Calculated properties

Task: estimate the r2SCAN on r2SCAN+rVV10 geometries result for the reaction Si-OH + H2S → Si-SH + H2O of one molecule with one Si-OH bond in amorphous Si36O75H6 cell representing SiO2 with one OH per six silicon atoms (breaking one 1.62 Å bond picked to give a low-energy product, where the target Si has 4 bonds to O and the outgoing O has 1 to H and 1 to Si, meeting at 118°) (remark: barely checked against measurements; the glass is a bond-switching model; probably about 0.2 eV too low, to judge by coupled cluster on molecules).
Answer: transition-state energy relative to the gas-phase molecule and pristine glass 1.78 eV and barrier to reaction from the molecule's energetically most favourable state beside the bond 2.13 eV